| Compound | Space group | Functional | E_f [eV per atom] |
|---|---|---|---|
| InOI | Pmmn | rev-vdW-DF2 | -1.13 |